Calculated properties

## tetragonal La2Cr4SiGe3C2 (space group I4mm)
r2SCAN meta-GGA results
remark: doubtful: the cell and its end members may not have kept one structure
E_mix (ref. LaCr2Si2C and LaCr2Ge2C, both P4/mmm): -13.49 meV/atom